Calculated properties

HSE06+D3 predicts that Si7P8 (space group P2_1/m) has an isotopically pure mean κ_L at 300 K (HSE06, BTE) of 29.39 W/(m·K).